DFT results

[r2SCAN meta-GGA] KLaS2 (R-3m), gap: HSE06, wavelength: 589, thickness: 500: calculated EP at the smallest direct gap = 1.46 eV
[r2SCAN meta-GGA] Lu₂MoO₆ (C2/c), gap: HSE06, wavelength: 589, thickness: 500: calculated EP at the smallest direct gap = 0.00 eV
[r2SCAN meta-GGA] LiMgAlF₆ (P321), gap: HSE06, wavelength: 589, thickness: 500: calculated EP at the smallest direct gap = 1.91 eV
[r2SCAN+rVV10] Ba2CdTe3 (Pnma), gap: HSE06, wavelength: 589, thickness: 500: calculated EP at the smallest direct gap = 0.00 eV
[r2SCAN+rVV10] Ca3GeO (Pnma), gap: HSE06, wavelength: 589, thickness: 500: calculated EP at the smallest direct gap = 2.62 eV
[r2SCAN meta-GGA] CuHg₂AlS₄ (I-4), gap: HSE06, wavelength: 589, thickness: 500: calculated EP at the smallest direct gap = 2.66 eV
[r2SCAN+rVV10] Re₃Se₄Br (P2₁/c), gap: G0W0, wavelength: 589, thickness: 500: calculated EP at the smallest direct gap = 0.00 eV
[r2SCAN meta-GGA] ordered In₀.₇₅Ga₀.₂₅P (P-43m), gap: HSE06, wavelength: 589, thickness: 500: calculated EP at the smallest direct gap = 12.88 eV
[r2SCAN meta-GGA] defect chalcopyrite MnGa₂Se₄, gap: G0W0, wavelength: 589, thickness: 500: calculated EP at the smallest direct gap = 1.81 eV
[r2SCAN meta-GGA] Ga7SbSe20 (Cm), gap: HSE06, wavelength: 589, thickness: 500: calculated EP at the smallest direct gap = 0.21 eV
[r2SCAN+U] MgFe₂Ti₂Sn(PO₄)₆ (R3), gap: HSE06, wavelength: 589, thickness: 500: calculated EP at the smallest direct gap = 0.06 eV
[r2SCAN meta-GGA] HfW₂O₈ (C2/c), gap: HSE06, wavelength: 589, thickness: 500: calculated EP at the smallest direct gap = 0.00 eV
[r2SCAN meta-GGA] orthorhombic CaTiO₃ (Pnma), gap: G0W0, wavelength: 589, thickness: 500: calculated EP at the smallest direct gap = 0.55 eV
[r2SCAN+U] Cs2MnF4 (I4/mmm), gap: HSE06, wavelength: 589, thickness: 500: calculated EP at the smallest direct gap = 0.00 eV
[r2SCAN meta-GGA] Hg3Cd8SnS12 (P1), gap: HSE06, wavelength: 589, thickness: 500: calculated EP at the smallest direct gap = 0.70 eV
[r2SCAN meta-GGA] ordered Mg₀.₂Cd₀.₈Se (I-4), gap: HSE06, wavelength: 589, thickness: 500: calculated EP at the smallest direct gap = 9.95 eV
[r2SCAN meta-GGA] BaMgPF (P4/nmm), gap: HSE06, wavelength: 415, thickness: 500: calculated EP at the smallest direct gap = 0.00 eV
[r2SCAN meta-GGA] InAlO₃ (P6₃/mmc), gap: HSE06, wavelength: 589, thickness: 500: calculated EP at the smallest direct gap = 3.07 eV
[r2SCAN meta-GGA] wurtzite-stannite Cu₂CdGeS₄, gap: HSE06, wavelength: 589, thickness: 500: calculated EP at the smallest direct gap = 0.94 eV
[r2SCAN+U] YCr(BO₃)₂ (R-3), gap: HSE06, wavelength: 589, thickness: 500: calculated EP at the smallest direct gap = 0.00 eV
[r2SCAN+rVV10] HgZn₂Te₃ (Cc), gap: HSE06, wavelength: 589, thickness: 500: calculated EP at the smallest direct gap = 12.86 eV
[r2SCAN+U] Ga₄V₂O₉ (C2/m), gap: HSE06, wavelength: 589, thickness: 500: calculated EP at the smallest direct gap = 0.00 eV
[r2SCAN+rVV10] chalcopyrite MgSnAs2 (I-42d), gap: G0W0, wavelength: 589, thickness: 500: calculated EP at the smallest direct gap = 3.87 eV
[r2SCAN meta-GGA] Sc₂TiO₅ (Cmc2₁), gap: HSE06, wavelength: 589, thickness: 500: calculated EP at the smallest direct gap = 0.34 eV